Computed values

When CH₃C* → CH₂C* + H* on the Sc/Si-terminated ScSi(010) surface (lattice constants c < a < b) is calculated with harmonic transition-state theory on rev-vdW-DF2 (remark: this method missed its lab check on barriers), the log10 of the forward rate constant in s⁻¹ (200 °C) is 5.5, the log10 of the forward rate constant in s⁻¹ (300 °C) is 6.9, the log10 of the forward rate constant in s⁻¹ (400 °C) is 7.9 and the log10 of the backward rate constant in s⁻¹ (300 °C, per site at unit coverages) is 5.8.

We ran harmonic transition-state theory on RPBE//rev-vdW-DF2 on the decomposition of chemisorbed or physisorbed AlFI₃ to surface-bound AlFI₂ and I on Al/Rh-terminated RhAl(110) (remark: an adsorbate has partly split; the barrier may be too low, as DFT didn't follow the whole path) and found that its log10 of the forward rate constant in s⁻¹ (200 °C) is 10.9, its log10 of the forward rate constant in s⁻¹ (300 °C) is 11.2 and its log10 of the forward rate constant in s⁻¹ (400 °C) is 11.4.